Calculated properties

GGA-PBE run on (110)-oriented PdAu surface [P4/nmm, No. 129], 6.1 Å film finished: γ_surf = 1.3 J/m²
vdW-DF run on (001)-oriented FeCoNi surface [P2/m, No. 10], 18.2 Å film (remark: doubtful: it includes the strain energy of another functional's geometry) finished: γ_surf = 2.4 J/m²
LAK run on (100)-oriented marcasite-type ruthenium diantimonide surface, 15.0 Å film (remark: doubtful: it includes the strain energy of another functional's geometry) finished: γ_surf = 1.5 J/m²
GGA-PBEsol run on (010)-oriented Al2GaP2As surface [Imm2, No. 44], 17.6 Å film finished: γ_surf = 1.0 J/m²
PET-OMAD-S (machine-learned potential) run on Cd2ZnSTe2 [Cm], (010) surface, 6.6 Å film finished: γ_surf = 0.3 J/m²
PET-OMAD-S (machine-learned potential) run on ZrTiN2 [R-3m], (11-20) surface, 4.7 Å film finished: γ_surf = 2.9 J/m²
PET-MAD-S 1.6 (machine-learned potential) run on (11-20)-oriented Zr2CSe surface [R-3m, No. 166], 3.5 Å film finished: γ_surf = 1.7 J/m²
r²SCAN run on (11-20)-oriented NaYbS2 surface [R-3m, No. 166], 5.8 Å film finished: γ_surf = 1.1 J/m²
MACE-MPA-0 (machine-learned potential) run on (100)-oriented ThRu2Ge2 surface [I4/mmm, No. 139], 4.2 Å film finished: γ_surf = 1.5 J/m²
r²SCAN run on (11-20)-oriented wurtzite indium monoarsenide surface [P6_3mc, No. 186], 10.7 Å film finished: γ_surf = 0.5 J/m² [measured: InAs (F-43m): surface energy = 0.43 J/m² (single crystal, (110) face, indentation)]
CHGNet 0.3.0 (machine-learned potential) run on Co [Fm-3m], (111) surface, 10.0 Å film finished: γ_surf = 1.3 J/m² [measured: Co (Fm-3m): mean surface energy = 2.282 J/m² (high temperature, near melting point)]
MACE-MPA-0 (machine-learned potential) run on B2 TiRu [Pm-3m], (110) surface, 13.1 Å film finished: γ_surf = 2.4 J/m²